Computed values

compound	symmetry	method	result
C₄H₆O₂N₂	Pc, no. 7	r2SCAN+rVV10	mean Bader charge (C) 0.89 e; mean Bader charge (H) 0.25 e; mean Bader charge (O) -1.22 e; mean Bader charge (N) -1.32 e
Y₄PtSn₈	Pmm2, no. 25	DFT-r2SCAN	mean Bader charge (Y) 1.60 e; mean Bader charge (Pt) -1.59 e; mean Bader charge (Sn) -0.60 e
V₄Mo₃Al	P4/mmm, no. 123	DFT-r2SCAN	mean Bader charge (V) 0.59 e; mean Bader charge (Mo) -0.79 e; mean Bader charge (Al) 0.03 e
C₁₈H₁₇BrO₂S	P-1, no. 2	r2SCAN+rVV10	mean Bader charge (C) 0.02 e; mean Bader charge (H) 0.05 e; mean Bader charge (O) -1.25 e; mean Bader charge (S) 1.40 e; mean Bader charge (Br) -0.11 e